First-principles data

## near-interface Si dangling bond with two C and one N back-bonds at nitrided SiO2 on 4H-SiC(11-20), 0.6 Å into the 4H-SiC from interface 1, total charge 0, reaction: Si• + HF → Si-F + H
LC-ωPBE results
remark: one path at one site in one model; not checked against measurements
ΔEIS vs. DB⁰ + HF(g): 0.12 eV
energy of the transition state with respect to the neutral dangling bond plus free HF: 0.92 eV
reaction energy for infinitely separated reactants and products: -0.77 eV

## a Si dangling bond (backed by three Si) near the interface of Al2O3 on Si(001), 0.9 Å into the Si from interface 1, the upper (001) face of Si against Al2O3, total charge 0, reaction: Si• + HF → Si-F + H
HISS results
remark: one path at one site in one model; the start was held apart, and is no minimum; the released atom ends up bonded, not free; the path dips below its start; not checked against measurements
ΔEIS vs. DB⁰ + HF(g): -0.21 eV

## threefold-coordinated Ga atom with one dangling bond and three N neighbours, near the interface between Al2SiO5 and GaN(0001), 0.9 Å into the GaN from interface 1, the Ga face, (0001), of GaN against Al2SiO5, total charge 0, reaction: Ga• + HF → Ga-F + H
LC-ωPBE results
remark: one path at one site in one model; not checked against measurements
ΔEIS vs. DB⁰ + HF(g): 1.17 eV
energy of the transition state with respect to the neutral dangling bond plus free HF: 1.30 eV
FS energy referenced to the separated reactants, neutral dangling bond and gas-phase HF: 0.70 eV
reaction energy for infinitely separated reactants and products: 0.39 eV

## Ge dangling bond backed by two Si and one Ge near the interface of SiO2 on relaxed Si0.5Ge0.5(001), 0.9 Å into the Si0.5Ge0.5 from interface 1, total charge 0, reaction: Ge• + HF → Ge-F + H
r²SCAN results
remark: one path at one site in one model; the released atom ends up bonded, not free; not checked against measurements
ΔEIS vs. DB⁰ + HF(g): -0.25 eV
energy of the transition state with respect to the neutral dangling bond plus free HF: 0.97 eV
reaction energy for infinitely separated reactants and products: 0.98 eV

## near-interface Si dangling bond (back bonds: 2 Si, 1 O) in HfSiO4 on Si(001), 0.6 Å into the Si from interface 2, the lower (001) face of Si against HfSiO4, total charge 0, reaction: Si• + HF → Si-F + H
HISS results
remark: one path at one site in one model; the released atom ends up bonded, not free; an end point may not be fully relaxed; the path dips below its start; not checked against measurements
ΔEIS vs. DB⁰ + HF(g): -0.17 eV

## trivalent silicon defect bonded to three oxygen atoms near the SiO2/Si(001) interface in model 3, 3.6 Å into the amorphous SiO2 from interface 2, total charge 0, reaction: Si• + HF → Si-F + H
r²SCAN+rVV10 results
remark: one path at one site in one model; the released atom ends up bonded, not free; not checked against measurements
ΔEIS vs. DB⁰ + HF(g): -0.59 eV
energy of the transition state with respect to the neutral dangling bond plus free HF: 0.43 eV
reaction energy for infinitely separated reactants and products: -1.10 eV

## near-interface Si dangling bond (back bonds: 2 N, 1 O) in Si4O5N2 on Si(001), 1.9 Å into the amorphous Si4O5N2 from interface 1, total charge 0, reaction: Si• + HF → Si-F + H
HSE results
remark: one path at one site in one model; the bonds that change differ from those named; the released atom ends up bonded, not free; may include a change elsewhere in the stack; not checked against measurements
ΔEIS vs. DB⁰ + HF(g): -0.26 eV
energy of the transition state with respect to the neutral dangling bond plus free HF: 0.83 eV
reaction energy for infinitely separated reactants and products: -0.73 eV

## unsaturated bond on a Si atom bonded to three N atoms, close to the interface of Si3N4 on the polar faces of Al0.25Ga0.75N, 5.1 Å into the amorphous Si3N4 from interface 2, the N face, (000-1), of Al0.25Ga0.75N against Si3N4, total charge 0, reaction: Si• + HF → Si-F + H
HISS results
remark: one path at one site in one model; the start was held apart, and is no minimum; the path dips below its start; not checked against measurements
ΔEIS vs. DB⁰ + HF(g): -0.11 eV

## Si dangling bond bonded to two Si atoms and one Ge atom near the interface of a HfO2/SiO2 gate stack on strained Si0.75Ge0.25(001), Si0.75Ge0.25 at the in-plane lattice constant of Si, 0.4 Å into the Si0.75Ge0.25 from interface 1, the upper (001) face of Si0.75Ge0.25 against SiO2, total charge 0, reaction: among the atoms of Si• + HF, a step that breaks Ge-Si, Hf-F and O-H and forms Si-F and Si-H
r²SCAN+rVV10 results
remark: one path at one site in one model; not checked against measurements
ΔEIS vs. DB⁰ + HF(g): -2.06 eV
FS energy referenced to the separated reactants, neutral dangling bond and gas-phase HF: -1.25 eV
reaction energy for infinitely separated reactants and products: 0.15 eV

## near-interface Si dangling bond (back bonds: 2 N, 1 O) in Si2N2O on Si(001), 3.5 Å into the amorphous Si2N2O from interface 1, total charge 0, reaction: Si• + HF → Si-F + H
r²SCAN results
remark: one path at one site in one model; the released atom ends up bonded, not free; an end point may not be fully relaxed; not checked against measurements
ΔEIS vs. DB⁰ + HF(g): -0.10 eV
energy of the transition state with respect to the neutral dangling bond plus free HF: 0.79 eV
FS energy referenced to the separated reactants, neutral dangling bond and gas-phase HF: -0.75 eV
reaction energy for infinitely separated reactants and products: -0.74 eV

## unsaturated bond on a Ga atom bonded to three N atoms, close to the interface of SiO2 on the polar faces of Al0.25Ga0.75N, 0.6 Å into the Al0.25Ga0.75N from interface 1, the metal face, (0001), of Al0.25Ga0.75N against SiO2, total charge 0, reaction: Ga• + HF → Ga-F + H
RPBE results
remark: one path at one site in one model; the released atom ends up bonded, not free; an end point may not be fully relaxed; not checked against measurements
ΔEIS vs. DB⁰ + HF(g): -0.13 eV
reaction energy for infinitely separated reactants and products: 0.14 eV

## a Si dangling bond (backed by three N) near the interface of Si3N4 on the polar faces of GaN, 1.0 Å into the amorphous Si3N4 from interface 2, the N face, (000-1), of GaN against Si3N4, total charge 0, reaction: Si• + HF → Si-F + H
HISS results
remark: one path at one site in one model; the released atom ends up bonded, not free; not checked against measurements
ΔEIS vs. DB⁰ + HF(g): -0.18 eV
energy of the transition state with respect to the neutral dangling bond plus free HF: 0.09 eV
reaction energy for infinitely separated reactants and products: -0.83 eV

## Si3≡Si• dangling bond near the HfO2/Si(001) interface, 0.6 Å into the Si from interface 1, the upper (001) face of Si against HfO2, total charge 0, reaction: among the atoms of Si• + HF, a step that breaks Si-Si, Hf-F and O-H and forms Si-F, Si-H and O-Hf
LC-ωPBE results
remark: one path at one site in one model; an end point may not be fully relaxed; not checked against measurements
ΔEIS vs. DB⁰ + HF(g): -0.82 eV
reaction energy for infinitely separated reactants and products: 0.44 eV

## As dangling bond backed by one As atom, one Ga atom and one In atom near the Al2O3 interface with the As-terminated (001) face of In0.5Ga0.5As, 1.4 Å into the In0.5Ga0.5As from interface 2, the lower As-terminated (001) face of In0.5Ga0.5As against Al2O3, total charge 0, reaction: among the atoms of As• + HF, a step that breaks As-H and forms As-H
HSE results
remark: one path at one site in one model; the dangling bond's spin starts on another atom; not checked against measurements
ΔEIS vs. DB⁰ + HF(g): -1.29 eV
reaction energy for infinitely separated reactants and products: 2.02 eV

## near-interface Ge dangling bond (back bonds: 2 Ge, 1 O) in Al2O3 on Ge(001), 0.3 Å into the Ge from interface 2, the lower (001) face of Ge against Al2O3, total charge 0, reaction: Ge• + HF → Ge-F + H
RPBE results
remark: one path at one site in one model; the released atom ends up bonded, not free; the start was held apart, and is no minimum; not checked against measurements
ΔEIS vs. DB⁰ + HF(g): 0.71 eV

## a Ge dangling bond (backed by three Ge) near the interface of SiO2 on Ge(001), 0.7 Å into the Ge from interface 1, total charge 0, reaction: Ge• + HF → Ge-F + H
RPBE results
remark: one path at one site in one model; the released atom ends up bonded, not free; an end point may not be fully relaxed; not checked against measurements
ΔEIS vs. DB⁰ + HF(g): 0.17 eV
energy of the transition state with respect to the neutral dangling bond plus free HF: 1.91 eV
FS energy referenced to the separated reactants, neutral dangling bond and gas-phase HF: 0.87 eV
reaction energy for infinitely separated reactants and products: 1.68 eV

## Ga dangling bond with two As and one O back-bond near the Al2O3/Ga-terminated GaAs(001) interface, 0.5 Å into the GaAs from interface 2, the lower cation-terminated (001) face of GaAs against Al2O3, total charge 0, reaction: Ga• + HF → Ga-F + H
r²SCAN results
remark: one path at one site in one model; the released atom ends up bonded, not free; not checked against measurements
ΔEIS vs. DB⁰ + HF(g): 0.00 eV
energy of the transition state with respect to the neutral dangling bond plus free HF: 0.12 eV
reaction energy for infinitely separated reactants and products: 0.36 eV

## Ge3≡Ge• dangling bond near the GeO2/Ge(001) interface, 1.5 Å into the Ge from interface 2, total charge 0, reaction: Ge• + HF → Ge-F + H
RPBE results
remark: one path at one site in one model; the released atom ends up bonded, not free; the reactants have a lower arrangement; not checked against measurements
ΔEIS vs. DB⁰ + HF(g): 0.47 eV